Simulation summary

An In atom (bonded to 6 O at 2.13 to 2.27 Å) in indium gallium oxide (amorphous, 3 In per 1 Ga) (defect-free, melt-quenched sample 8) was studied in DFT (r2SCAN) (remark: such values missed their lab check, which had only other elements; a learned potential made the glass), where its quadrupole coupling C_Q of ¹¹⁵In equals -147 MHz and its field-gradient asymmetry η equals 0.76.